First-principles data

Crystal & Case & Method & Remark & E$_{ads}$ for reactive adsorption from the gas phase (negative if exothermic) [eV] \\
\hline
OH adsorbed on a free monolayer of MoSe2 & coverage 0.66 per nm², reacted: split into O (on Mo) and SeH (with Se from the surface, unbound), 1 O-H bond opened & r²SCAN+rVV10 & not checked against measurements; other products may be lower & -0.80 \\
InMe3 adsorbed on bare amorphous HfO2 & coverage 0.84 per nm², reacted: split into InC2H6 (on O) and CH3 (on Hf), 1 In-C bond opened & HSE06-D3//r²SCAN+rVV10 & not checked against measurements; one small patch, and a learned potential made the glass; other products may be lower & -2.25 \\
GaEt3 adsorbed on fluorinated β-Ga2O3(010), with 2.9 terminal F and 8.7 bridging F per nm² & coverage 0.73 per nm², reacted: split into GaC4H10 (on F) and C2H5 (on Ga), 1 Ga-C bond opened & HSE06-D3//r²SCAN+rVV10 & not checked against measurements; the surface is metastable, as it has a lower form; other products may be lower & -3.02 \\
NO adsorbed on Ge(100)-(2×1), with one H on each dimer atom & coverage 0.78 per nm², reacted: its N on 2 Ge, inserted into a surface bond, and in the surface 1 Ge-Ge bond opened & r²SCAN+rVV10 & not checked against measurements; other products may be lower & -0.70 \\
trisilylamine adsorbed on bare AlN(10-10) & coverage 1.08 per nm², reacted: split into Si3NH7 (on N) and 2 × H (on Al), 2 Si-H bonds opened & r²SCAN+rVV10 & not checked against measurements; other products may be lower & -5.32 \\
HBr adsorbed on β-Si$_3$N$_4$(0001) bearing 6.0 Si–H bonds and 6.0 NH groups per nm² & coverage 0.67 per nm², reacted: split into Br (unbound) and H (on N), 1 Br-H bond opened & RPBE-D3//r²SCAN+rVV10 & not checked against measurements; other products may be lower & -0.69 \\
SiMe3(OH) adsorbed on bare monoclinic ZrO2(-111) & coverage 0.75 per nm², reacted: split into SiC3H9O (on Zr) and H (on O), 1 O-H bond opened & HSE06-D3//r²SCAN+rVV10 & not checked against measurements; other products may be lower & -2.26 \\
SiH2(NHtBu)2 adsorbed on fluorinated bixbyite In2O3(111), with 3.4 bridging F per nm² & coverage 0.56 per nm², reacted: split into SiC8H21N2 (on In and O) and H (on O), 1 Si-H bond opened & rev-vdW-DF2//r²SCAN+rVV10 & not checked against measurements; electrons probably enter the slab's conduction band, so it's sensitive to the cell and method; other products may be lower & -2.75 \\